PBEsol on rescaled r2SCAN geometries predicts that one additional He atom incorporated in an amorphous Ru50Ta50 matrix (average over simulation cells, zero-point energy not included) (remark: not checked against measurements; a site's energy may be too low, if the glass itself settled; for H in metallic glasses such barriers are mostly above the measured ones; a learned potential made the glass) has an E_a,diff of 1.27 eV.

DFT (r2SCAN) predicts that an extra Cl atom in amorphous Ru70Ta30 (in one cell, at the highest saddle of the easiest endless path, with nearby atoms Ru 2.22, Ta 2.30, Ta 2.42, Ru 2.44, Ru 2.61, Ta 2.77, Ta 2.79 Å away, without zero-point energy) (remark: not checked against measurements; a most stable site has a host atom moved to another place, and a lower one may have been missed; for H in metallic glasses such barriers are mostly above the measured ones; a learned potential made the glass) has an E_a,diff of 1.67 eV.

PBEsol on rescaled r2SCAN geometries predicts that one additional O atom incorporated in an amorphous Ni50Ta50 matrix (average over simulation cells, zero-point energy not included) (remark: not checked against measurements; the glass itself settled at a site, which makes this unsure; a most stable site has a host atom moved to another place, and a lower one may have been missed; for H in metallic glasses such barriers are mostly above the measured ones; a learned potential made the glass) has an E_a,diff of 2.03 eV.

RPBE on rescaled r2SCAN geometries gives one additional F atom incorporated in an amorphous Ti47N33O20 matrix (single supercell, highest TS on the easiest percolation path, d(Ti) = 1.93, 1.98, 2.41 Å, w/o ZPE) (remark: not checked against measurements; a site's energy may be too low, if the glass itself settled; a most stable site has a host atom moved to another place, and a lower one may have been missed; for H in metallic glasses such barriers are mostly above the measured ones; a learned potential made the glass) an E_a,diff of 2.17 eV.

RPBE on rescaled r2SCAN geometries gives one additional O atom incorporated in an amorphous Ta50N32O18 matrix (average over simulation cells, zero-point energy not included) (remark: not checked against measurements; the glass itself settled at a site, which makes this unsure; a most stable site has a host atom moved to another place, and a lower one may have been missed; the chain of hops may not join up in DFT; exchange with the host's own atoms wasn't searched, and may be easier; for H in metallic glasses such barriers are mostly above the measured ones; a learned potential made the glass) an E_a,diff of 2.27 eV.

DFT (r2SCAN) predicts that one additional Cl atom incorporated in an amorphous Ta4N matrix (in one cell, at the highest saddle of the easiest endless path, with nearby atoms Ta 2.30, Ta 2.30, Ta 2.41, Ta 2.51, Ta 2.79, Ta 2.80 Å away, without zero-point energy) (remark: not checked against measurements; a most stable site has a host atom moved to another place, and a lower one may have been missed; for H in metallic glasses such barriers are mostly above the measured ones; a learned potential made the glass) has an E_a,diff of 3.72 eV.

RPBE on rescaled r2SCAN geometries gives one additional Cl atom incorporated in an amorphous Ta4N5 matrix (in one cell, at the highest saddle of the easiest endless path, with nearby atoms Ta 2.36, N 2.38, N 2.43, N 2.52, N 2.52, Ta 2.58, Ta 2.63, Ta 2.99 Å away, without zero-point energy) (remark: not checked against measurements; a most stable site has a host atom moved to another place, and a lower one may have been missed; for H in metallic glasses such barriers are mostly above the measured ones; a learned potential made the glass) an E_a,diff of 4.11 eV.